Computed values

Calculations on TiAu<sub>4</sub> (I4/m) (T = 600 K) with r²SCAN yield a frequency below which heat is carried (50%) of 44 cm-1 and a frequency below which heat is carried (90%) of 102 cm-1.